Simulation summary

PBEsol ΔSCF on r2SCAN+rVV10 geometries gives a surface Hf atom (bonded to 6 O, and to N of the adsorbate; 1.1 Å below the adsorbate-free surface's top heavy atom; one of 2 alike) beside the adsorbed product of the step Hf(NMe2)3* → Hf(NMe2)2* + NMe2* (earlier: Hf(NMe2)4 dissociates at its bond to NMe2) on clean monoclinic HfO2(-111) surface (at a coverage of 0.76/nm²) (remark: its lab check passed, but had no case like this; the product may have lower forms; less sure for a transition metal in a compound) a Hf 4f7/2 chemical shift referenced to the substrate's own Hf 4f7/2 line of -0.29 eV.